## Cr8Rh [I4/mmm], neutral N interstitial, 27-atom cell
MS-PBEl results
density of states within about 0.4 eV of the Fermi energy: 0.939 states/eV per atom

## hR24-WB3
DFT (LDA) results
density of states within about 0.4 eV of the Fermi energy: 0.103 states/eV per atom

## calcium copper fluoride (CaCuF6) [R-3]
DFT (LDA) results
remark: doubtful: the run may have ended in a false, metastable or unconverged electronic or spin state
density of states within about 0.4 eV of the Fermi energy: 0.681 states/eV per atom
maximum atom-resolved spin moment: 0.001 μB

## Sr2Pd4Zn5 intermetallic [Fmmm], Cd_Zn (site 3 of 3), 1 in 15
r2SCAN+rVV10 results
density of states within about 0.4 eV of the Fermi energy: 0.337 states/eV per atom

## Sr3In2Sn2 intermetallic [Immm], Zn_Sn, 1 in 10
r2SCAN+SOC results
density of states within about 0.4 eV of the Fermi energy: 0.351 states/eV per atom

## scandium titanium nitride (Sc2Ti2N3) [P-1]
r2SCAN+D3(BJ)-ATM results
density of states within about 0.4 eV of the Fermi energy: 0.394 states/eV per atom

## iridium indium oxide (IrInO4) [P21/c], N_O (next to 2 In and 1 Ir), 1 in 16
DFT-r2SCAN results
density of states within about 0.4 eV of the Fermi energy: 0.494 states/eV per atom

## HfIr2Zn intermetallic [Fm-3m], Ga_Zn, 1 in 8
rev-vdW-DF2 results
remark: doubtful
density of states within about 0.4 eV of the Fermi energy: 0.425 states/eV per atom

## titanium zinc nitride (Ti3Zn2N) [P4132]
TPSS results
density of states within about 0.4 eV of the Fermi energy: 0.919 states/eV per atom

## tantalum tin selenide (Ta2Sn3Se10) [P-1], neutral V_Se (site 2 of 5), 30-atom cell
GAM results
remark: doubtful: the average over energy may be far from the value at the Fermi level itself, and can even change the other way
density of states within about 0.4 eV of the Fermi energy: 0.236 states/eV per atom

## magnesium boride (Mg2B) [P-3m1], Al_B, 1 in 18
v2-sregTM results
density of states within about 0.4 eV of the Fermi energy: 0.320 states/eV per atom

## Rh2Cu5 [P-1], Au substituting for Cu (next to 8 Cu and 4 Rh), 1 in 20
r2SCAN+SOC results
density of states within about 0.4 eV of the Fermi energy: 0.918 states/eV per atom